{"compound": "β-silicon nitride", "system": "Ti_Si–C_Si, charge -1, spin 1/2, about Cs symmetry, nucleus: Si with 4 N at 1.73 to 1.74 Å, 4.74 Å from the atom with the most spin", "method": "PBEsol on HSE06 geometries", "remark": "the isotropic part lacks core polarization", "²⁹Si isotropic hyperfine coupling constant [MHz]": -11.3, "²⁹Si dipolar hyperfine coupling T (A∥ = a_iso + 2T) [MHz]": -0.62}
{"compound": "Si(111):H with a single H on every topmost Si atom", "system": "C atom (in CH3; bonded to 3 H, and to Si of the surface) of reacted CH2 (turned into CH3 (with H from the slab, on Si)), surface coverage 0.87 nm⁻²", "method": "r²SCAN ΔSCF on r²SCAN+rVV10 geometries", "remark": "other products may be lower", "C 1s binding energy (referenced to the vacuum level of the adsorbate-free surface, calibrated to one measured line) [eV]": 288.75}
{"compound": "Zn2SiO4 with an amorphous structure", "system": "reaction Zn-O + HF → Zn-F + H-O of one molecule with one Zn-O bond, for a single typical 1.95 Å bond, target Zn 4-fold coordinated by O, leaving O attached to 1 Si and 2 Zn at 109° and 135° to the bond", "method": "r²SCAN on r²SCAN+rVV10 geometries", "remark": "barely checked against measurements; a learned potential made the glass; other bonds change too; probably about 0.2 eV too low, to judge by coupled cluster on molecules; the search is unsure in glasses with a metal; includes the molecule's move from another atom, where it may react more easily; the attacked bond doesn't fully break; a higher saddle may lie on the way", "activation energy relative to the molecule's lowest-energy state next to the bond [eV]": 0.98}
{"compound": "non-polar orthorhombic (Pbcn) ZrO2 with S on 3.12% of the anion sites", "system": "unstrained Zr32O62S2 supercell", "method": "r²SCAN+rVV10", "mean atomic charge of Zr from Bader analysis [e]": 2.68, "mean atomic charge of O from Bader analysis [e]": -1.34, "mean atomic charge of S from Bader analysis [e]": -1.18}
{"compound": "amorphous indium gallium oxide with an atomic In:Ga ratio of 1:1", "system": "O atom (neighbours Ga at 1.87 Å (which has 4 O), Ga at 2.00 Å (5 O), In at 2.11 Å (4 O), In at 2.56 Å (5 O)), quenched sample no. 5, free of defects", "method": "LAK ΔSCF on r²SCAN geometries", "remark": "not checked against measurements; a learned potential made the glass", "ΔBE(O 1s) relative to the O mean in the defect-free film [eV]": 0.48}
{"compound": "surface obtained by adding 14.5 F atoms per nm² to bare Al(111)", "system": "recoil ejection of F from the surface, F recoil perpendicular to and away from the surface, outermost site, 1 F–Al surface bond, cell area 0.83 nm², 0 K", "method": "RPBE on r²SCAN geometries", "remark": "the same calculation in r2SCAN missed its lab check on differences between elements' cohesive energies", "E_removal (neutral F to infinite separation, unrelaxed) [eV]": 6.75}
{"compound": "Ni solute at the Σ7(321)[-111] STGB of fcc Cu", "system": "one segregated atom for every 0.96 nm² of boundary", "method": "r2SCAN", "remark": "this method missed its lab check", "energy change on moving the solute from a substitutional site in bulk Cu to the most stable segregation site [eV]": 0.01}
{"compound": "one hydrogen atom on suspended monolayer 1H-MoS2 with a single top-side sulfur vacancy", "system": "from-below landing configuration", "method": "r²SCAN+rVV10", "guest height above the sheet's central plane [Å]": -2.81, "q_Bader(H) [e]": 0.03, "magnetic moment on H within the projector augmented-wave sphere [μ_B]": 0.00, "minimum H(guest)–S(sheet) distance [Å]": 1.36, "maximum atomic displacement Δr_max within the membrane [Å]": 0.17, "total spin magnetic moment [μ_B]": 1}
{"compound": "fluorinated monoclinic ZrO2(-111) surface at a F coverage of 18.0 nm⁻²", "system": "ligand transfer F* + BCl3 → Cl* + BFCl2, which hands Cl to a top Zr atom (originally bonded to 5 F and 3 O; already with 1 Cl in place of as many F), 1.33 nm² slab cell", "method": "ωB97M-V//r²SCAN+rVV10", "remark": "not checked against measurements; a surface atom is also pulled from its site; the product has a lower form; the starting surface has a lower form; the surface is metastable, as it has a lower form", "E_rxn, isolated reactants to isolated products [eV]": 0.46, "reaction energy of the product desorption step [eV]": 0.54}
{"compound": "gas-phase electron-impact dissociative ionization of CoCl2·THF to neutral CoCl2 + THF⁺, with 2 electrons outgoing", "system": "thf: tetrahydrofuran", "method": "B2GP-PLYP-D3(BJ)//ωB97X-D3(BJ)", "remark": "not checked against measurements", "0 K thermochemical threshold energy [eV]": 10.40}
{"compound": "hydroxylated (0001) surface of α-Al2O3 with OH coverages of 5.1 nm⁻² (terminal) and 5.1 nm⁻² (bridging)", "system": "C atom (bonded to H and 2 C) of intact adsorbed acetylacetone (enol), surface coverage 0.73 nm⁻²", "method": "HSE06 ΔSCF on r²SCAN+rVV10 geometries", "remark": "not checked against measurements; a bond of the surface opens", "C 1s core-level shift (CLS) referenced to the C with H and 2 C as bonded neighbors in an isolated Hacac molecule [eV]": 0.82}
{"compound": "reaction H2* → 2 H* on Si-terminated PtSi(011) (axes b < a < c) precovered with 12.7 Pt per nm²", "system": "slab cell with a surface area of 1.58 nm²", "method": "optB88-vdW//rev-vdW-DF2", "remark": "the same calculation in rev-vdW-DF2 missed its lab check on clean surfaces' barriers; the layer has a lower arrangement that the search missed; the surface itself rearranges; counts from the reactant's rearranged layer; the layer is metastable; the clean surface was searched harder than the layer; it binds differently on the clean surface", "transition-state destabilization relative to the clean surface, both energies referenced to the gas (positive = less stable) [eV]": -0.42}